Computed values

Formula  Case  Functional  Remark  Stable charge state at the VBM of amorphous Al$_{2}$O$_{3}$ [e]  Most stable charge state when E$_{F}$ lies at the CBM of a-Al$_{2}$O$_{3}$ [e]
near-interfacial V_O in an amorphous Al$_{2}$O$_{3}$/SiO$_{2}$ bilayer, both layers amorphous  within a-SiO$_{2}$, 4.5 Å beyond interface 2, first shell of 2 Si  TASK  one site in one model; shallow levels aren't counted  2  0.00